Simulation summary

Formula & Symmetry & System & Method & Remark & Result \\
\hline
ordered Cd$_{0.2}$Hg$_{0.8}$Se & Imm2, no. 44 & - & DFT-PBEsol & - & formation energy -0.28 eV per atom \\
Ca$_6$Se$_8$Zr & Fm$\bar{3}$m, no. 225 & -0.75% biaxial strain in the (001) plane & AM05 & - & calculated smallest direct gap 1.616 eV \\
HgMg$_2$Se$_2$Te$_2$Zn & Pmm2, no. 25 & - & PET-OMat-S (machine-learned potential) & - & volume 30.2 Å³ per atom \\
ordered Rb$_{0.5}$Li$_{0.5}$Cl & P4/nmm, no. 129 & +0.8% uniaxial strain along [001] & DFT-HSE06 & - & calculated smallest direct gap 6.436 eV \\
Sn2TeSe4S2 & C2 & - & PET-OMat-S+D3(BJ) (machine-learned potential) & - & bulk modulus 33 GPa \\
Ba2MgCdZn2Se6 & C2/m & - & DFT-PBEsol & - & bulk modulus 32 GPa \\
ordered Ge$_{0.25}$Si$_{0.75}$ & P3m1, no. 156 & -1.2% biaxial strain in the (0001) plane & mBEEF & - & volume 20.0 Å³ per atom \\
ordered MnS$_{0.25}$Te$_{0.75}$ & R3m, no. 160 & - & DFT-r2SCAN & not the ground state & volume 29.7 Å³ per atom \\
rhombohedral InSe & - & +1.5% shear strain between [1-100] and [0001] & r2SCAN+D3(BJ) & - & energy relative to the unstrained cell 0.203 meV/atom; shear stress 0.148 GPa \\
Cd$_2$Mg$_2$S$_3$Te & R3m, no. 160 & - & PET-OMAD-S+D3(BJ) (machine-learned potential) & - & lowest optical phonon at the zone centre (negative if imaginary) 26.40 cm⁻¹; mean lattice thermal conductivity at 300 K 3.013 W/(m K); lattice thermal conductivity across the c axis at 300 K 4.055 W/(m K); lattice thermal conductivity along the c axis at 300 K 0.928 W/(m K); mean lattice thermal conductivity at 300 K with a single isotope of each element 3.069 W/(m K) \\
AlMgRhTi & F$\bar{4}$3m, no. 216 & - & DFT-PBEsol & - & mean electron effective mass 1.32 electron masses \\
HfO$_3$Zn & R3c, no. 161 & - & mTASK & doubtful & hole mass (harmonic mean over directions) 3.125 m_e \\
AlInN$_4$Sc$_2$ & P2/m, no. 10 & - & PET-OMAD-S (machine-learned potential) & - & volume 10.8 Å³ per atom \\
MoS$_6$W$_2$ & Cm, no. 8 & - & HSE06+D3(BJ) & - & calculated band gap 1.29 eV \\
Pt$_2$TaZn & Pmm2, no. 25 & - & DFT-r2SCAN & - & formation energy -0.57 eV per atom \\
BaGe$_2$IrPt & I$\bar{4}$m2, no. 119 & - & DFT-HSE06 & - & volume 21.8 Å³ per atom \\
C$_2$INO & P$\bar{1}$, no. 2 & - & rVV10 & - & volume 20.4 Å³ per atom \\
InV$_2$ & I4/mmm, no. 139 & -3% biaxial strain in the (001) plane & DFT-HSE06 & - & calculated band gap 0.00 eV \\
SnGeSi4 & P3m1 & - & HISS & - & calculated smallest direct gap 1.156 eV \\
SiTiZr & Fmmm, no. 69 & - & DFT-HSE06 & - & calculated band gap 0.00 eV \\
AgHf$_2$Pd & P4/mmm, no. 123 & - & OFR2 & - & calculated band gap 0.00 eV \\
O$_3$RaZr & Pm$\bar{3}$m, no. 221 & - & DFT-r2SCAN & - & volume 15.3 Å³ per atom \\
CSi$_3$ & P$\bar{3}$m1, no. 164 & +3% uniaxial strain along [11-20], other dimensions held & GFN1-xTB (tight binding) & - & calculated band gap 0.00 eV \\
Sc3AsS2Se4 & Cm & +2.25% uniaxial strain along [010] & r2SCAN+D3(BJ) & - & lattice constant a 18.51 Å; lattice constant b 3.828 Å; lattice constant c 6.525 Å; density 4.269 g/cm³; mean distance to the nearest neighbour 2.542 Å; shortest distance from As to its first shell of neighbours 2.411 Å \\